Calculated properties

| formula | space group | system | method | remark | E_vac − E_CBM [eV] |
|---|---|---|---|---|---|
| monoclinic Al4InAs3Sb2 | C2, monoclinic | (100) surface plane, 9.4 Å thick | MVS | - | 4.4 |
| triclinic Zn2CuP2O8 | P-1, triclinic | (001) surface plane, 18.4 Å thick | hybrid DFT (HSE06) | - | 4.9 |
| tetragonal RbClF | I4/mmm, tetragonal | (110) surface plane, 8.4 Å thick | vdW-DF-cx | - | 3.1 |
| rhombohedral HgCaBr2 | R-3m, rhombohedral | (11-20) surface plane, 6.2 Å thick | DFT (PBEsol) | - | 2.3 |
| tetragonal RhCs4O4 | I4/m, tetragonal | (100) surface plane, 17.2 Å thick | DFT (PBEsol) | not the ground state | 1.5 |
| orthorhombic CdZn2O3 | Cmc21, orthorhombic | (100) surface plane, 10.1 Å thick | DFT (r2SCAN) | - | 5.3 |
| orthorhombic SrS3 | Aea2, orthorhombic | (100) surface plane, 13.5 Å thick | rSCAN | - | 3.3 |
| tetragonal TlNa2PS4 | I-42m, tetragonal | (100) surface plane, 14.1 Å thick | hybrid DFT (HSE06) | - | 3.0 |
| trigonal In4PAsSb2 | P3m1, trigonal | (11-20) surface plane, 11.0 Å thick | DFT (PBEsol) | - | 4.1 |
| MnTeMoO6 | - | neutral missing Mn atom (v(Mn)) in a sheet, 36-atom host supercell | DFT (PBEsol) | - | 5.8 |
| orthorhombic Hg2BeTe3 | Cmc21, orthorhombic | (100) surface plane, 6.5 Å thick | GAM | - | 3.7 |
| rhombohedral CdAt2 | R-3m, rhombohedral | isolated sheet, N = 3 layers | PBEsol+D3 | - | 4.1 |